At the DFT-HSE06 level, a (10-11)-oriented rhombohedral Ti7Sn4 surface [R-3m] (9.5 Å thick film) shows a computed energy band gap of 0.00 eV. According to DFT-HSE06, neutral B(P) in tetragonal B2NP [P-4m2] (64-atom cell, chemical potentials of the pure elements) has an E_f of 1.22 eV. According to r2SCAN+D3(BJ), monoclinic ordered HfSnS2.5Se1.5 [Pm] has a computed widest band gap in the vicinity of the Fermi level of 0.864 eV and a computed energy gap between occupied and unoccupied states of 0.864 eV. According to DFT-PBEsol, neutral v(Pd) (site 3 of 3) in orthorhombic Pd5CuIn2 [Pbam] (32-site supercell) has a D(E) averaged from about 0.4 eV below to about 0.4 eV above E_F of 0.408 states/eV per atom. According to DFT (LDA), a (11-20)-oriented trigonal SrGa2Si2 surface [P-3m1] (8.4 Å thick film) (remark: doubtful: it includes the strain energy of another functional's geometry) has a specific surface energy of 0.85 J/m2. At the DFT-HSE06 level, a (11-20)-oriented rhombohedral Mn2Fe2Co surface [R3m] (3.6 Å thick film) shows a D(E) averaged from about 0.2 eV below to about 0.2 eV above E_F of 0.240 states/eV per atom, a spin polarisation near the Fermi level of -9.52 % and a largest local magnetic moment (spin contribution) of 4.011 μB. According to optPBE-vdW, a neutral Sb interstitial in Sn6Sb2TeSe3 [P-1] (36-atom cell) has a D(E) averaged from about 0.4 eV below to about 0.4 eV above E_F of 0.347 states/eV per atom. At the DFT-HSE06 level, a (110)-oriented cubic CuAuSn surface [F-43m] (10.7 Å thick film) shows a computed energy band gap of 0.00 eV. According to DFT-r2SCAN, ScTaCr4 [F-43m] (remark: doubtful: the reference from which the result counts may be unsound) has a formation energy of 0.17 eV atom⁻¹. At the LAK level, Cu2HgSnSe2S2 [Fmm2] (remark: doubtful: it includes the strain energy of another functional's geometry) shows a formation energy of -0.35 eV atom⁻¹. According to DFT-r2SCAN, neutral v(La) in rhombohedral RbLaS2 [R-3m] (28-site supercell) has a net magnetic moment of the simulation cell (spin only) of 3 μB and a largest local magnetic moment (spin contribution) of 0.276 μB. According to rVV10, N substituting for S in Pt4SSe6Te [P1] (1 in 4) has an energy of substitution of 3.51 eV. According to DFT-r2SCAN, TiTaW2Co12 [Amm2] has a unit-cell parameter a of 5.039 Å, a b lattice parameter of 7.129 Å and a cell parameter along the c axis of 10.08 Å. At the HISS level, a (10-10)-oriented hexagonal Ag5Se surface [P-62m] (17.5 Å thick film) shows a vacuum work function of 5.15 eV. According to DFT-PBEsol, tetragonal ZrNb2Mo [P4/mmm] has an incompressibility of 162 GPa. According to DFT-r2SCAN, F substituting for O in AgCu2O4 [C2/c] (1 in 16) has a D(E) averaged from about 0.4 eV below to about 0.4 eV above E_F of 0.407 states/eV per atom. At the DFT-r2SCAN level, trigonal Hf5NbC3 [P31m] shows a formation energy of -0.73 eV atom⁻¹. At the DFT-HSE06 level, the (110) facet of orthorhombic CuMoO4 (copper molybdate) [Cmcm] (9.6 Å thick film) shows an E_vac − E_CBM of 4.15 eV. According to DFT-r2SCAN, a (001)-oriented tetragonal Ca2RhN2 surface [I4/mmm] (12.2 Å thick film) has a specific surface energy of 0.89 J/m2. According to DFT-r2SCAN, P(N) (site 2 of 5) in orthorhombic ordered Zr0.375Ti0.625N [F222] (on 1 of 16 sublattice sites) has a unit-cell parameter a of 6.273 Å, a b lattice parameter of 6.273 Å, a cell parameter along the c axis of 17.78 Å, a ⟨d⟩ from the doped site to its 6 NNs of 2.369 Å and a relative change in volume per atom of 3.452 %. According to mBEEF, Sn(Bi) in cubic Ag4BiSb [F-43m] (on 1 of 4 sublattice sites) (remark: doubtful) has a D(E) averaged from about 0.4 eV below to about 0.4 eV above E_F of 0.372 states/eV per atom. According to DFT-HSE06, a (100)-oriented tetragonal HfRuPdGa surface [I-4m2] (6.3 Å thick film) has a vacuum work function of 4.13 eV. According to DFT-r2SCAN, Zn(Co) (site 2 of 3) in hexagonal NbMoCo4 [P-6m2] (on 1 of 24 sublattice sites) has a unit-cell parameter a of 4.760 Å, a cell parameter along the c axis of 7.752 Å, a ⟨d⟩ from the doped site to its 6 NNs of 2.418 Å and a relative change in volume per atom of 5.300 %. According to DFT-PBEsol, P substituting for O in La5Sn3O [P63/mcm] (1 in 4) has a D(E) averaged from about 0.4 eV below to about 0.4 eV above E_F of 0.734 states/eV per atom.